Simulation summary

* reconstruction of clean monoclinic HfO2(001) in which 2 Cl were then put in place of O at 5.7 per nm², recoil ejection of HfCl4 from the surface, single trajectory, E_recoil = 6.713 eV, HfCl4 with its bridging ligands kicked collectively along the outward normal, 2 Hf–O + 3 Cl–Hf bonds to the surface, Hf depth 2.26 Å below the top atom, cell area 1.06 nm², 0 K: r²SCAN molecular dynamics (remark: may be off, as the trajectory didn't conserve energy well) net rise of the HfCl4 over the first 29.04 fs 0.55 Å, net rise of the HfCl4 over the first 62.04 fs 1.03 Å, net rise of the HfCl4 over the first 110.04 fs 1.52 Å, net rise of the HfCl4 over the first 188.04 fs 2.01 Å, net rise of the HfCl4 over the first 566.03 fs 2.51 Å, net rise of the HfCl4 over the first 707.02 fs 3.00 Å